DFT results

## CaF2-type NiSi2 (111) surface, 15.6 Å thin film
PET-OMat-S (machine-learned potential) results
surface energy γ: 1.1 J/m^2

## FeNiB2 (Pmn21), (010) surface, 5.1 Å film
GGA-PBE results
remark: doubtful: it includes the strain energy of another functional's geometry
surface energy γ: 2.6 J/m^2

## Zr2CS MAX phase (11-20) surface, 5.1 Å thin film
r²SCAN results
remark: doubtful: it includes the strain energy of another functional's geometry
surface energy γ: 2.3 J/m^2

## cubic PbGe (110) surface (F-43m), 13.7 Å thin film
r²SCAN results
remark: doubtful: it includes the strain energy of another functional's geometry
surface energy γ: 0.6 J/m^2

## rhombohedral AlCu (10-10) surface (R-3m), 4.8 Å thin film
GGA-PBEsol results
remark: doubtful: it includes the strain energy of another functional's geometry
surface energy γ: 1.4 J/m^2

## Al3As2Sb (Imm2), (100) surface, 6.2 Å film
GGA-PBEsol results
surface energy γ: 0.8 J/m^2

## rhombohedral CaPbTe2 (11-20) surface (R-3m), 9.0 Å thin film
RPBE results
remark: doubtful: it includes the strain energy of another functional's geometry
surface energy γ: 0.3 J/m^2

## monoclinic Sc2Nb2AuAg (010) surface (Cm), 4.5 Å thin film
GGA-PBE results
surface energy γ: 1.5 J/m^2

## monoclinic HfTiGeSi3 (100) surface (C2), 8.6 Å thin film
PET-OMat-S (machine-learned potential) results
surface energy γ: 1.5 J/m^2

## h-TiAl2 (100) surface, 3.9 Å thin film
GGA-PBE results
surface energy γ: 1.7 J/m^2

## monoclinic Ru2Cu3Al5 (100) surface (C2/m), 18.2 Å thin film
PET-MAD-S 1.6 (machine-learned potential) results
surface energy γ: 2.3 J/m^2

## SrCu2Ge2 (I4/mmm), (100) surface, 6.3 Å film
GGA-PBE results
remark: doubtful: it includes the strain energy of another functional's geometry
surface energy γ: 1.0 J/m^2